Simulation summary

With r2SCAN+rVV10, we obtain for one Zn atom on free-standing graphene with a four-atom hole (one C and its three neighbours) (at the transition state for passing through) (remark: the spin state depends on the k-mesh; a lower path may be missing) a Hirshfeld moment of Zn of 0.26 μB and a net spin moment of 1 μB. Calculations on one Zn atom on free-standing pristine monolayer 1T-TiS2 (at the transition state for passing through) with r2SCAN+rVV10 (remark: the spin state depends on the k-mesh) yield a Hirshfeld moment of Zn of 0.01 μB and a net spin moment of 1.84 μB. Calculations on one Zn atom on defect-free freestanding single-layer 1T-SnS2 (where it lands) with r2SCAN+rVV10 yield a Hirshfeld moment of Zn of 0.00 μB and a net spin moment of 0 μB.